DFT results

Calculations on a surface O atom (bonded to H and Si, and to Mg of the adsorbate; 0.1 Å below the adsorbate-free surface's top heavy atom) beside the adsorbed product of the step Mg-O-H* + Hf(NMe2)4 → Mg-O-Hf(NMe2)3* + HNMe2 (earlier: MgCp2 binds at O-H and loses Cp as CpH, then H2O replaces the grafted group's Cp with OH, releasing CpH) on (101) surface of α-cristobalite SiO2 with a single-silanol density of 4.9 nm⁻² (coverage 0.61 per nm²) with r²SCAN ΔSCF on r²SCAN+rVV10 geometries (remark: its lab check passed, but had no case like this; the product may have lower forms) yield a binding energy Eb of the oxygen 1s level with respect to the vacuum level of the surface without adsorbates (calibrated to one measured line) of 539.59 eV, an O 1s chemical shift referenced to the substrate's own O 1s line of 1.62 eV, an O 1s initial-state shift vs. the substrate line of 1.30 eV and a ΔBE_final(O 1s) vs. substrate peak of 0.32 eV.